Computed values

r2SCAN+rVV10 predicts that a freestanding (101)-oriented HfO₂ thin film 8 cation layers thick, cut from the ferroelectric orthorhombic Pca2_1 phase (polar axis along c, 3 HCl adsorbed on each surface per 36 Å² cell) (remark: not checked against measurements; it may have no barrier to the lower form; only metastable) has a mean bond length of Cl bound to 1 cation (at the polarization's negative face) of 2.46 Å, a mean Bader charge of Cl bound to 1 cation (at the polarization's negative face) of -0.66 e, a mean bond length of Cl bound to 2 cations (at the polarization's negative face) of 2.57 Å, a mean Bader charge of Cl bound to 2 cations (at the polarization's negative face) of -0.66 e, a mean bond length of O bound to 3 cations (at the polarization's negative face) of 2.09 Å and a mean Bader charge of O bound to 3 cations (at the polarization's negative face) of -1.30 e.